Computed values

TcCuAl2 in P4/mmm by derived from the RPA on the volume (on r2SCAN's orbitals) → density (RPA) 6.63 g/cm³
Mg2Rh3Si in Cmmm, (100) surface by r²SCAN → specific surface energy 1.82 J/m²
clinohedrite (CaZnSiO4·H2O) by HSE06 → calculated band-gap energy 5.66 eV
CePd2Al2 in P4/nmm, (103) surface by r²SCAN → electron work function 3.84 eV
Fe21Al2B6 in Fm-3m by r²SCAN → net spin moment 1.72 μ_B/atom
LaNiIrO6 in P312 by r²SCAN → volume 12.7 Å3/atom
hexagonal lanthana by r²SCAN → density ρ 6.58 g/cm³, signed distance to the hull of all other phases (positive above) -446 meV atom⁻¹, cohesive energy Ec 6.96 eV/atom [expt.: density 6.51 g/cm³ (approximate), cohesive energy 7.04 eV per atom]
MgSnP2 in I-42d by AFQMC on the volume (with the RPA's size correction) → AFQMC bulk modulus 65.1 GPa, AFQMC atomic volume 24.63 Å3/atom, auxiliary-field quantum Monte Carlo correction to the volume -1.6 %